Simulation summary

## zinc blende AsGa (F-43m), Ti interstitial defect (Ti_i)
HSE06 results
remark: a lower state may be missing; this method missed its lab check on levels
0–0 transition energy for electron capture starting from charge state +2: 0.80 eV
d_FC (electron capture, initial charge state +2): 0.12 eV
⟨ħω⟩ (e⁻ capture, initial q = +2): 24 meV
lower bound on the HR factor for electron capture at charge +2: 5.1
classical electron capture barrier for charge state +2: 0.91 eV
peak photon energy emitted if electron capture by the +2 charge state is radiative: 0.67 eV

## ordered Sc0.125Al0.875N (Cm), B interstitial defect (B_i), ordered alloy
r²SCAN with HSE06 band edges results
remark: a lower state may be missing; an unsure finite-size correction
0–0 transition energy for electron capture starting from charge state +3: 2.90 eV
d_FC (electron capture, initial charge state +3): 0.85 eV
⟨ħω⟩ (e⁻ capture, initial q = +3): 72 meV
lower bound on the HR factor for electron capture at charge +3: 11.7
classical electron capture barrier for charge state +3: 1.25 eV
emission linewidth at 300 K for electron capture by the +3 charge state: 0.62 eV